Calculated properties

Sn_i in amorphous Ta2N, inserted into the largest voids, then relaxed, average over sites / r2SCAN (remark: a learned potential made the glass) / Sn Bader charge at the local minimum -0.55 e / volume of the Bader basin of Sn at its resting site 21.5 Å³ / magnetic moment of Sn at rest (not at a saddle point) 0.0 Bohr magnetons / nearest-neighbor distance of Sn in the relaxed structure 2.55 angstrom
the gas-phase dissociative ionization e⁻ + TaF5(NCMe) → TaF5 + MeCN⁺ + 2 e⁻, NCMe: acetonitrile / ωB97M-V//ωB97X-D3(BJ) (remark: not checked against measurements) / thermodynamic threshold energy at 0 K 12.85 eV
otherwise H-covered 4H-SiC(11-20), reaction SiHCl(g) → SiHCl* (addition to dangling bonds; the Si atom bridges the two sites) at two bonded surface atoms (bare Si and bare C), 1.07 nm² cell / r2SCAN+rVV10 (remark: not checked against measurements) / reaction energy from separated reactants to product -2.98 eV
the gas-phase dissociation SnF3I → SnF3 + I / CCSD(T)//ωB97X-D3(BJ) (remark: not checked against measurements) / energy required to break the bond at T = 0 K 2.52 eV
thermal ALD of Rh on Rh(111) from [RhCl(CO)2]2, then H2, doses: 10 Pa for 2 s then 100 Pa for 10 s, with 5 s purges / a mean-field microkinetic model on r2SCAN+rVV10//rev-vdW-DF2 (worse than guessing on published processes) (remark: this model missed its lab check; the model has no sink for the precursor's carbon, so any that stays limits growth; the slab's lower magnetic state isn't used; no growth of Rh; that may be false, as this functional puts deposition too far uphill) / net Rh deposition per ALD cycle at 100 °C 0.0087 atoms/nm²
a-InGaZnO4 (low density, 5.53 g/cc), In atom (bonded to 6 O at 2.08 to 2.35 Å), defect-free quenched configuration #3 / HSE06 on r2SCAN geometries (remark: such values missed their lab check, which had only other elements; a learned potential made the glass; the sign means little, as η is near 1) / ¹¹⁵In NQCC (C_Q) -136 MHz
a-In-Ga-O (In:Ga = 1:5) containing an H_i defect, site-averaged value / HISS (remark: a learned potential made the glass; not checked against measurements; some of its traps are shallow in r2SCAN, and may ionise in a larger cell) / E(OH beside 2 trapped e⁻) − E(hydride) at charge -1 -0.16 eV
CH4 adsorbed on Al-terminated RuAl(100) precovered with 7.4 CH3 per nm², 1.07 nm² cell / RPBE//rev-vdW-DF2 (remark: the same calculation in rev-vdW-DF2 missed its lab check on clean surfaces) / adsorption energy ΔE_ads (exothermic negative) 0.04 eV / adsorption energy relative to that on the clean surface (positive = destabilized) 0.00 eV
two-quintuple-layer α-In2Se3 slab (tetrahedral sides adjoining the van der Waals gap) during interlayer slip from AcBbA-BcCaB to AcBbA-CaAbC, vertical pressure P_z = 1 GPa, site labels in bottom-up order, uppercase anions / optB86b-vdW (remark: not checked against measurements; a layer's own planes slip at some shifts, so it may keep its form only by symmetry; sensitive to the choice of valence shells; a change to the β form may be easier than sliding) / energy barrier to lateral sliding of the layers 32.78 meV per unit cell / sliding energy barrier per unit area 2.311 meV/Å²
HN(CH3)2* → N(CH3)2* + H* on Al/Ni-terminated NiAl(110) / RPBE//rev-vdW-DF2 / intrinsic activation energy of the surface step, from the adsorbed reactant 1.17 eV / E_a,app (from the gas-phase reactant) 0.78 eV
free pair of neutral neon and lanthanum atoms, energies in the center-of-mass system, collision at zero impact parameter, lowest state found / scalar-relativistic r2SCAN (remark: not checked against measurements; r2SCAN's free La atom has a configuration that isn't the lowest in CCSD(T)) / distance of closest approach at 1 eV 2.173 angstrom / distance of closest approach at 3 eV 1.901 angstrom / distance of closest approach at 10 eV 1.578 angstrom / distance of closest approach at 30 eV 1.271 angstrom / distance of closest approach at 100 eV 0.970 angstrom
nitrogen-on-oxygen substitutional defect in amorphous indium-gallium-zinc oxide (In:Ga:Zn molar ratio of 10:1:1), original O-site coordination: 1 Ga + 2 In at 1.84, 2.04 and 2.14 Å, respectively / HSE06 (remark: a learned potential made the glass; not checked against measurements, and a related check on crystals missed; a single hole may be bound too weakly; one site in one model) / donor ionization energy (+/0) 0.52 eV / charge-state transition level (0/−) under the CBM 0.68 eV / charge-state transition level (+/0) referenced to the VBM 1.49 eV / acceptor ionization energy (0/−) 1.33 eV